Computed values

the reaction Ir(Me-amd)(CO)2* → Ir(CH3NC(CH3)NCH2)(CO)2* + H* on Ir(111) precovered with 7.4 O per nm², 1.61 nm² cell, Me-amd: N,N'-dimethylacetamidinate / harmonic transition-state theory on r2SCAN+rVV10//rev-vdW-DF2 (remark: the same calculation in rev-vdW-DF2 missed its lab check on clean surfaces' barriers; may be too fast, as any rise to the separated fragments isn't counted) / log10 k_fwd (s⁻¹) at 200 °C 7.7 / log10 k_fwd (s⁻¹) at 300 °C 8.9 / log10 k_fwd (s⁻¹) at 400 °C 9.8 / log₁₀ of the reaction probability per gas-surface collision at 300 °C, without blocking by the layer 0.0
elementary step Ru(C6H6)* + * → Ru* + C6H6* on Ru(10-11) / harmonic transition-state theory on optB88-vdW//rev-vdW-DF2 (remark: the same calculation in rev-vdW-DF2 missed its lab check on barriers; an adsorbate's ring lies on the surface, and has nearly left its metal; an earlier saddle may be higher) / log10 k_fwd (s⁻¹) at 200 °C 11.4 / log10 k_fwd (s⁻¹) at 300 °C 11.7 / log10 k_fwd (s⁻¹) at 400 °C 11.9
reaction Rh(acac)(cod)* → Rh(CH3C(O)CHC(CH2)O)(cod)* + H* on Rh(111) precovered with 7.6 O per nm², 1.57 nm² cell, acac: acetylacetonate, cod: 1,5-cyclooctadiene / harmonic transition-state theory on RPBE//rev-vdW-DF2 (remark: the layer rearranges into a higher form than its reference, and a lower one may exist; the layer has a lower arrangement that the search missed; the search may have missed a lower arrangement of the layer; may be too fast, as any rise to the separated fragments isn't counted; the reactant is unbound in this method, so this means little) / log10 k_fwd (s⁻¹) at 200 °C -4.6 / log10 k_fwd (s⁻¹) at 300 °C -1.8 / log10 k_fwd (s⁻¹) at 400 °C 0.2
MoCl5* → MoCl4* + Cl* on Mo(321) precovered with 7.2 CO/nm², 1.11 nm² cell / harmonic transition-state theory on RPBE//rev-vdW-DF2 (remark: the layer rearranges into a higher form than its reference, and a lower one may exist; it may split as it lands; may be too fast, as any rise to the separated fragments isn't counted) / log10 k_fwd (s⁻¹) at 200 °C 9.6 / log10 k_fwd (s⁻¹) at 300 °C 10.1 / log10 k_fwd (s⁻¹) at 400 °C 10.5